compound & space group & case & method & remark & result \\
\hline
Al4As3Sb & R3m & - & PBEsol & - & mh* (harmonic average over directions) 0.252 m_e; polycrystalline shear modulus in the Voigt-Reuss-Hill approximation 36.05 GPa; Young's modulus (Voigt–Reuss–Hill average) 91.51 GPa; single-crystal elastic constant C11 120.3 GPa; single-crystal elastic constant C12 41.35 GPa \\
CsN2P & Fd-3m & - & HSE06 & - & D_calc 5.825 g/cm^3; mean distance to the closest neighbouring atom 2.020 Å; length of lattice vector a 7.592 Å; average P-site bond length (4 nearest neighbors) 1.644 Å \\
Pd2Ga3 & P-3m1 & - & HSE06 & - & cell volume per atom 16.3 Å3/atom \\
niobium monosulfide & P-6m2 & - & r²SCAN & - & phonon-limited basal-plane resistivity at room temperature 23.60 uOhm cm; phonon-limited resistivity along the c axis at room temperature 13.05 uOhm cm; total EPC strength λ 0.604; electron mean free path at room temperature 4.601 nm \\
Ca3O6Sc2 & I4/mmm & - & r2SCAN+D3(BJ) & - & mh* (harmonic average over directions) 1.234 m_e \\
IrRh2Si2 & C2/m & - & r²SCAN & - & average DOS within approximately ±0.4 eV of the Fermi level 0.232 states/eV per atom; highest phonon frequency at q = 0 for the cell used in the calculation 446.6 cm⁻¹; ΔE_mix vs. P-3m1 Ir3Si2 and P-3m1 Rh3Si2 8.949 meV atom⁻¹ \\
Au2AgZn & P4/mmm & at 8 GPa & PET-OMAD-S (machine-learned potential) & without LO-TO splitting & highest-frequency Γ mode without LO–TO splitting 204 cm⁻¹ \\
C4SiTiV2 & P3m1 & uniaxial strain ε = +2.25% along [0001] & GFN1-xTB (tight binding) & - & cell volume per atom 11.1 Å3/atom \\